DFT results

At the DFT (r2SCAN) level, the recoil ejection of SiH from the surface of Si(100)-(2×1):H with one H per dimer Si atom (kick 25° from the outward normal at a random open azimuth to the group SiH as a whole, which has 3 Si-Si bonds to the surface and whose Si lies 1.39 Å below the highest atom, 1.18 nm² cell at 0 K) shows a mean length of its Si-Si bonds to the surface (before the kick) of 2.38 Å, a Si-H bond length within the group (before the kick) of 1.49 Å and a total Bader charge of the group (before the kick) of -0.01 e.